## VW₅Mo₆ in Immm
HSE06 results
average DOS within approximately ±0.4 eV of the Fermi level: 0.362 states/eV per atom

## TiIrSi in Pnma, neutral Ti vacancy, 24-atom cell
PBEsol results
remark: doubtful: the average over energy may be far from the value at the Fermi level itself, and can even change the other way
average DOS within approximately ±0.4 eV of the Fermi level: 0.627 states/eV per atom

## Zr₄InTe₈ in R3̄m, neutral In_Te defect (3-fold site), 26-atom cell
PBEsol results
average DOS within approximately ±0.4 eV of the Fermi level: 0.491 states/eV per atom

## Pt₅Al₃ in Pbam
PBEsol results
average DOS within approximately ±0.4 eV of the Fermi level: 0.291 states/eV per atom

## Pd₂Si (palladium silicide) in Fm3̄m, Ga_Si defect, 1 in 8
MS-B86bl results
average DOS within approximately ±0.4 eV of the Fermi level: 0.434 states/eV per atom

## V₅MoSi₂ in P4̄m2, Zr_V defect (site 1 of 2), 1 in 20
AM05 results
average DOS within approximately ±0.4 eV of the Fermi level: 1.077 states/eV per atom

## Ta₃W₃Mo in Cm, neutral V_Ta defect (site 1 of 3), 28-atom cell
r2SCAN results
average DOS within approximately ±0.4 eV of the Fermi level: 0.646 states/eV per atom

## BaNi2P4 in I4/mmm
OFR2 results
remark: doubtful
average DOS within approximately ±0.4 eV of the Fermi level: 0.371 states/eV per atom

## YB₆ (yttrium hexaboride) in Pm3̄m
vdW-DF3-opt2 results
average DOS within approximately ±0.4 eV of the Fermi level: 0.120 states/eV per atom

## α-pentatantalum trisilicide in I4/mcm
PBEsol results
average DOS within approximately ±0.4 eV of the Fermi level: 0.376 states/eV per atom

## PtPdNi₄ in F4̄3m, neutral Hᵢ defect, 24-atom cell
vdW-DF-cx results
average DOS within approximately ±0.4 eV of the Fermi level: 1.696 states/eV per atom
degree of spin polarisation around EF: -45.49 %
M_tot per cell: 10.31 μB
maximum atom-resolved spin moment: 0.602 μB

## Ba₂ZnGa₄Ge₃ in P4̄m2, neutral V_Ga defect (site 2 of 3), 30-atom cell
PBEsol results
average DOS within approximately ±0.4 eV of the Fermi level: 0.309 states/eV per atom

## TiWB2 in Amm2, neutral W-on-Ti antisite, 28-atom cell
MS-B86bl results
average DOS within approximately ±0.4 eV of the Fermi level: 0.266 states/eV per atom

## SrCa₈Mg₄ in I4/mmm, Ba_Ca defect (12-fold site), 6.25% Ba
HSE06 results
average DOS within approximately ±0.4 eV of the Fermi level: 0.795 states/eV per atom

## Pt₃Cu₂Al₃ in P4mm, neutral Hᵢ defect, 32-atom cell
BEEF-vdW results
average DOS within approximately ±0.4 eV of the Fermi level: 0.351 states/eV per atom

## Y₂Ru₂BSi₂ in C2/m, Cl_B defect, 1 in 4
HSE06 results
average DOS within approximately ±0.4 eV of the Fermi level: 0.340 states/eV per atom